{"compound": "methylated amorphous SiO2 (a model of SiOCH), with 2.8 Si-CH3 and 1.4 OH per nm²", "system": "reaction HCOOH → CH2O2(CH3)* (in which the surface's Si-C bond parts, with what it took from the surface in brackets), 1.45 nm² cell, gas at 10 Pa", "method": "transition-state theory on HSE06-D3(BJ)//r2SCAN+rVV10", "remark": "r2SCAN+rVV10 missed its lab check on sticking probabilities; one patch of a glass that a learned potential made; the slab may have a lower form; with estimated vibrations", "log10 of the rate constant of the reaction from the adsorbed state in s⁻¹ (250 °C)": -19.4}